Simulation summary

[HSE06] Ac3LuO6 in Cm, No. 8: electron band mass = 0.35 m_e
[r²SCAN] Ca2LaTaO6 in R-3, No. 148: electron band mass = 0.78 m_e
[HSE06] Mg5O2Te3 in I-4m2: electron band mass = 0.22 m_e
[PBEsol] LuScV2O8 in I-4m2, No. 119: electron band mass = 1.07 m_e
[PBEsol] CsLiHgTe2 in Cmme, No. 67 (remark: doubtful): electron band mass = 0.46 m_e
[rVV10] Sn3SSe5 in P3m1 (remark: doubtful: the gap is so narrow that the bands may be inverted): electron band mass = 0.27 m_e
[mBJ] AuRhO2 in R-3m, No. 166: electron band mass = 0.61 m_e
[PBEsol] RbCuS in P63/mmc: electron band mass = 0.13 m_e
[PBEsol] Ca2ScTaO6 in R-3, No. 148: electron band mass = 0.80 m_e
[PBEsol] Cs2OsZnC6N6 in Fm-3m, No. 225 (remark: doubtful): electron band mass = 1.72 m_e
[r2SCAN+D3(BJ)] K2CdGeO4 in I-4: electron band mass = 0.41 m_e
[LAK] NaCaCoH6 in F-43m, No. 216: electron band mass = 0.77 m_e
[PBEsol] LiAuCl2 in I-42d: electron band mass = 0.38 m_e
[mBEEF] SrZnC2O6 in R-3, No. 148: electron band mass = 0.95 m_e
[optPBE-vdW] Si2Sb2Te5Se in P1, No. 1: electron band mass = 0.13 m_e
[vdW-DF3-opt1] K2ZnZrS4 in P2/m, No. 10: electron band mass = 0.50 m_e
[PBEsol] MgHgZn2Se4 in I-42m: electron band mass = 0.09 m_e
[MGGAC] Li2BaSnO4 in I-42m: electron band mass = 0.49 m_e
[PBEsol] LiAgIn2SeS3 in P1, No. 1: electron band mass = 0.16 m_e
[TASK] HfZr4S3Se7 in P3m1, No. 156: electron band mass = 0.64 m_e
[rev-vdW-DF2] CsLiSnBr4Cl2 in C2, No. 5: electron band mass = 0.83 m_e
[optB88-vdW] RbIrS2 in R-3m, No. 166: electron band mass = 0.38 m_e
[r²SCAN] HgZn3SeTe2S in Pm: electron band mass = 0.09 m_e
[r2SCAN+D3(BJ)-ATM] Rb2Li2MgZnSe4 in C222: electron band mass = 0.25 m_e
[LDA] Ga2BNP2 in Cm (remark: doubtful: the gap is so narrow that the bands may be inverted): electron band mass = 0.35 m_e
[TASK] ZnIn2Se4 in P-42m: electron band mass = 0.19 m_e
[PBEsol] AuInTe2 in P1, No. 1: electron band mass = 0.30 m_e
[r²SCAN] Zn4Se2STe in Pm, No. 6: electron band mass = 0.15 m_e
[r²SCAN] Li2AlH5 in P4/mmm, No. 123: electron band mass = 0.66 m_e
[AM05] Pb2CaSnTe4 in P2/m (remark: doubtful): electron band mass = 0.12 m_e
[r2SCAN+D3(BJ)] Hf3S4Se2 in P3m1, No. 156: electron band mass = 0.60 m_e
[HISS] Cd2Si2As3N in C2, No. 5: electron band mass = 0.17 m_e